{"formula": "Cs1 F6 Os1", "sg": "R-3m", "case": "strained +2.4% in shear between [1-100] and [11-20]", "xc": "HSE", "net magnetic moment [μB/atom]": 0.38}
{"formula": "Al1 Ga5 Mn4 Ru2", "sg": "I4mm", "xc": "optB88-vdW", "remark": "not the ground state", "net magnetic moment [μB/atom]": 0.86}
{"formula": "wolframite-type NiMoO4", "case": "+1% (010) biaxial strain", "xc": "GGA-PBEsol", "remark": "not the ground state", "net magnetic moment [μB/atom]": 0.33}
{"formula": "Au1 F6 O2", "sg": "P-1", "case": "P = 2 GPa", "xc": "vdW-DF-C09", "net magnetic moment [μB/atom]": 0.11}